DFT results

| compound | case | theory | remark | atoms-in-molecules (AIM) charge on Pt in the ground state [e] | Bader charge of Pt with the core hole (hole charge included) [e] |
|---|---|---|---|---|---|
| adsorbate-free Pt (111) facet | surface Pt atom (bonded to 9 Pt, and to C of the adsorbate; 0.2 Å above the adsorbate-free surface's top heavy atom) beside reacted SiMe3(NHSiMe3) (split into C5H16NSi2 (on Pt) and CH3 (on Pt)), coverage 0.94 per nm² | r2SCAN on r2SCAN+rVV10 geometries | other products may be lower | 0.05 | 0.08 |